r²SCAN gives CdScIO6 in P-31c, trigonal an energy separation ΔE to the next valence band of 0.03 eV.

r²SCAN predicts that Rb3Nb(O2)4 in I-42m, tetragonal has an energy separation ΔE to the next valence band of 0.06 eV.

r2SCAN+rVV10 predicts that Li2PbGeTe4 in Cm has an energy separation ΔE to the next valence band of 0.33 eV.

r²SCAN predicts that Hf2TiO6 in P42/mnm, tetragonal has an energy separation ΔE to the next valence band of 0.25 eV.